Calculated properties

Compound	Symmetry	System	Theory	P Bader charge [e]	Closest P-Co contact [angstrom]	Expansion perpendicular to the sheet [angstrom]
CoSi₂	Fm3̄m	cleavage fracture on a (111) plane decorated with P_Si substitutional defects, fluorite-type, areal density 2.05 nm⁻² of P (1 in 4 primitive cells of the plane), charge-neutral, split between layers 1.53 Å apart, Si termination on both halves, P incorporated in the uncleaved crystal	r²SCAN	-0.37	2.243	-0.04